Computed values

According to r2SCAN, Hf4SiP (I422) has a resistivity from phonons at 300 K (in the basal plane) of 44.41 μΩ cm, a resistivity from phonons at 300 K (along c) of 8.564 μΩ cm, an electron-phonon coupling constant λ of 0.207 and an electrons' mean free path at 300 K of 11.50 nm.